First-principles data

Q: What does rev-vdW-DF2//r2SCAN+rVV10 give for the reaction Ga* + 3 F* + 3 Hacac(g) → Ga(acac)3(g) + 3 HF(g) at the added Ga atom (originally bonded to 6 F) on (01-12) surface of GaF3 with one extra GaF3 unit (surface unit cell of 2.01 nm²) (remark: r2SCAN+rVV10 missed its lab check on which materials etch)?
A: The overall reaction energy per atom removed is 1.26 eV.

Q: What does r2SCAN+rVV10 give for wurtzite Zn0.67Mg0.33O with Zr on 2.08% of the cation sites and compensating vacancies on 2.08% of the cation sites (stress-free, one quasi-random Zn30Mg16ZrO48 cell) (remark: not checked against measurements)?
A: The static permittivity perpendicular to c (at fixed strain) is 7.37 and the static permittivity along c (at fixed strain) is 9.90.

Task: estimate the PBEsol on rescaled r2SCAN geometries (VASP) result for He interstitial at the (111) ISF in CSi (F-43m, No. 216) (charge state 0, relative to its most stable bulk site) (remark: not checked against measurements).
Answer: site energy (1.4 Å from the fault's middle towards the anion face, beside 3 Si and 3 C) -0.538 eV

Q: What does rev-vdW-DF2 give for W((CH3)3CN)2(N(CH3)2) adsorbed on Si-terminated tetragonal WSi2(112)?
A: The net Bader charge on the adsorbate is -0.83 e, the work function change on adsorption (one adsorbate per 1.66 nm²) is -1.12 eV and the highest harmonic wavenumber of the adsorbate is 3063 cm-1.

Q: What does rev-vdW-DF2 give for the reaction Mo((CH3)3CN)(N(CH3)2)2* → Mo(N(CH3)2)2* + (CH3)3CN* on Si-terminated tetragonal MoSi2(112) (remark: this method puts whole depositions too far uphill)?
A: The reaction energy (each species adsorbed separately) is -0.84 eV.

Q: What does ωB97M-V/SMD//B3LYP-D4 with 12 explicit outer waters plus a DLPNO-CCSD(T) correction found without them give for [Al(H2O)6]^3+ + C2O4^2- = [Al(C2O4)(H2O)4]^+ + 2 H2O (aqueous) (ligand, in any protonation state: oxalate) (remark: the same calculation in ωB97M-V/SMD missed its lab check; the method's mean absolute error on like measurements is 2.3 log units)?
A: The log10 of the binding constant at 25 °C is 13.9.

Task: estimate the CCSD(T)//ωB97X-D3(BJ) result for the gas-phase dissociation GeMeI2 → GeMeI + I (remark: not checked against measurements).
Answer: bond dissociation energy at 0 K 1.40 eV

Task: estimate the rev-vdW-DF2 on r2SCAN+rVV10 geometries result for one Mn atom on a free-standing h-BN sheet, one layer thick, with a 21.8° grain boundary built from 5-7 dislocation cores with N-N bonds (remark: not checked against measurements).
Answer: barrier to pass through the sheet from its deepest site 1.83 eV